First-principles data

Formula & System & Theory & Remark & Energy of the conduction valley at K relative to the valley between Γ and K (undoped host) [eV] & Change on doping in the energy of the conduction valley at K relative to the valley between Γ and K [eV] \\
\hline
hexagonal 2H-MoS2 (P63/mmc) with Mo sites 2% occupied by Zr (3.7×10²⁰ dopants/cm³) & layered bulk, neutral dopants in a periodic supercell, undoped r2SCAN+rVV10 lattice parameters, without SOC & TASK on r²SCAN+rVV10 geometries & not checked against measurements; its carriers just fill a band of the ordered array, and might be free in a random alloy & -0.072 & 0.015 \\